Simulation summary

When the gas-phase dissociative electron attachment e⁻ + Si(iBu)F3 → SiF3 + iBu⁻ is calculated with PBE0-D3(BJ)//ωB97X-D3(BJ) (remark: not checked against measurements), the thermodynamic threshold (T = 0 K) is 4.12 eV.

When parallel-stacked bilayer MoS<sub>2</sub> in AbA BcB registry (at -2% biaxial strain, sites lettered from the bottom, anions in capitals) is calculated with LDA (remark: not checked against measurements), the energy of the valence band top measured from the vacuum level above is -5.833 eV and the conduction band minimum relative to the top vacuum level is -4.526 eV.

We ran HSE06-D3(BJ)//r²SCAN+rVV10 on the reaction HfCl4 → HfCl4 (which only trades Cl with the surface, and is left with no bond to it) on Cl-passivated Si(100)-2×1 with each dimer atom bonded to one Cl (1.18 nm² cell) (remark: r2SCAN+rVV10 missed its lab check on barriers) and found that its E<sub>TS</sub> − E<sub>IS</sub>, with the adsorbed state as initial state (IS) is 0.81 eV and its energy of the transition state with respect to the separated reactants is 0.37 eV.

We ran r²SCAN+rVV10 on layered hexagonal (held flat) Al0.75Sc0.25N with P on 8.33% of the anion sites (stress-free, one quasi-random Al36Sc12P4N44 cell) (remark: not checked against measurements) and found that its unit-cell edge length a is 3.441 Å and its c lattice parameter is 4.411 Å.

When a Ga atom (bonded to 5 O; 2.69 Å from the defect) at interstitial H (charge +1; as a hydroxyl; nearest metals Ga at 2.3 Å, Ga at 2.4 Å, Ga at 2.5 Å, Ga at 2.7 Å and Ga at 3.1 Å) in Ga<sub>2</sub>O<sub>3</sub> in the amorphous phase is calculated with HSE06 on r²SCAN geometries (remark: such values missed their lab check; a learned potential made the glass), the C_Q (e²qQ/h) of ⁷¹Ga is -17.6 MHz.

When Ga-doped 3C-SiC (F-43m, 7.6×10²⁰ cm⁻³, 1.56% of Si sites substituted) (periodic array of neutral dopants, at the undoped r2SCAN lattice, no spin-orbit coupling) is calculated with LAK on r²SCAN geometries (remark: not checked against measurements), the depth of the Fermi level below the VBM is 0.091 eV and the conduction band minimum relative to the Fermi level is 2.161 eV.

When C interstitial at the Σ27 boundary joining (1 -4 1) and (-11 -4 5) planes of two bcc Mo grains, asymmetric, misorientation 35.4° (site ranked 7 of 67 from the most stable by a learned potential, 0.79 solute atoms per nm²) is calculated with r²SCAN + Landauer transport (remark: this method missed its lab check on pure metals' clean boundaries), the segregation-induced change in GB specific resistance is 0.045 fΩ m², the specific resistance (resistance × area) is 0.989 fΩ m², the mean electron reflectivity seen from the (1 -4 1) grain is 55.0 %, the mean electron reflectivity seen from the (-11 -4 5) grain is 54.3 % and the specific Landauer conductance (per unit area) is 0.5527 ×10¹⁵ S/m².

We ran PBEsol + Boltzmann transport with a constant mean free path on intermetallic LaNiSn<sub>2</sub> [Cmcm] (r2SCAN structure, axes a < c < b) (remark: not checked against measurements) and found that its orbital MR (B ⊥ I, Bλ = 100 T nm, three-axis average) is 2.2 %, its orbital MR (B ⊥ I, Bλ = 1000 T nm, three-axis average) is 47 %, its three-axis-averaged longitudinal orbital magnetoresistance at Bλ = 100 T·nm is 0.96 % and its three-axis-averaged longitudinal orbital magnetoresistance at Bλ = 1000 T·nm is 18 %.

When H atom transfer from adsorbed CHNH<sub>2</sub> to the Si-terminated TaSi<sub>2</sub>(10-12) surface, leaving CHNH* is calculated with r²SCAN+rVV10//rev-vdW-DF2 (remark: the same calculation in rev-vdW-DF2 missed its lab check; the surface itself rearranges), the reaction barrier measured from the adsorbed reactant is 1.08 eV.

When gaseous Mo(C2H4)(CO)2⁻ (doublet, anion of: dicarbonyl(ethylene)molybdenum) is calculated with ωB97X-D3(BJ), the minimum center–ligand bond length r(Mo–C) is 1.865 Å, the max. central atom-ligand distance d(Mo-C) is 2.184 Å, the C-Mo-C bond angle is 81 degrees, the smallest C-Mo-C2H4 angle is 105 degrees and the largest C-Mo-C2H4 angle is 111 degrees.

We ran r²SCAN+rVV10 on r²SCAN geometries on Mo_i in amorphous GeSe<sub>2</sub> (mean over cells' lowest sites) (remark: not checked against measurements; a learned potential made the glass; the guest binds to a flaw of the glass in some cells) and found that its (+1/0) thermodynamic transition level above the valence band edge is 0.36 eV.

When the elementary step *NH → *H + *N on the Al-terminated (110) surface of Al<sub>3</sub>Ta is calculated with harmonic transition-state theory on optB88-vdW//rev-vdW-DF2 (remark: the same calculation in rev-vdW-DF2 missed its lab check on barriers), the decadic logarithm of the forward rate coefficient in s⁻¹ at 200 °C is -3.0, the decadic logarithm of the forward rate coefficient in s⁻¹ at 300 °C is -0.1, the decadic logarithm of the forward rate coefficient in s⁻¹ at 400 °C is 1.9 and the log10(k<sub>rev</sub>/s⁻¹) at 300 °C, per site at unit coverages is 6.6.

When a Zn atom (neighbours O at 1.91, 1.94 and 2.18 Å; H at 1.61 Å; nearest metal Ga at 3.14 Å; 1.61 Å from the defect) at interstitial H (charge -1; as H on metal; nearest metals Zn at 1.6 Å, In at 1.9 Å, Ga at 2.8 Å, In at 2.9 Å and In at 2.9 Å) in In-Ga-Zn oxide (amorphous, 1:2:1 metal atomic ratio) is calculated with r²SCAN ΔSCF (remark: not checked against measurements; a learned potential made the glass; usually not the lowest form at this charge; without the cell's charged background, about 0.2 eV higher per unit of positive charge), the ΔE<sub>B</sub>(Zn 2p) with respect to the pristine-film Zn average is -0.10 eV.

We ran r²SCAN on oxygen interstitial (O_i) in a-In-Ga-Zn-O with In:Ga:Zn = 1:1:4 (at a site where it rests at charge 0 as a peroxide ion, with O bonded to Zn at 2.00 Å, In at 2.23 Å, and O bonded to Zn at 1.97 Å, Zn at 1.98 Å) (remark: a learned potential made the glass; not checked against measurements, and a related check on crystals missed; a single hole may be bound too weakly; one site in one model; includes a lasting rearrangement of the glass; a lower form of another sort isn't counted) and found that its correlation energy U is -0.26 eV.

We ran HSE06 on r²SCAN geometries on an O atom (bonded to 1 In and 2 Ga; 2.71 Å from the defect) at an O vacancy holding one H (charge +1; as H on metal; the missing O was bonded to 1 In, 1 Ga and 2 Zn; nearest metals Zn at 1.6 Å, In at 2.2 Å, Zn at 2.6 Å, Ga at 3.1 Å and In at 3.4 Å) in amorphous InGaZnO<sub>4</sub> generated with a cooling rate of 270 K/ps (remark: such values missed their lab check; a learned potential made the glass; includes a lasting rearrangement of the glass) and found that its nuclear quadrupole coupling constant C_Q of ¹⁷O is 5.33 MHz.

We ran PBE0-D3(BJ)//ωB97X-D3(BJ) on ion-pair production in the gas phase (e + ClCN → Cl⁺ + CN⁻ + e) (parent molecule: cyanogen chloride) (remark: not checked against measurements) and found that its thermodynamic threshold (T = 0 K) is 13.67 eV.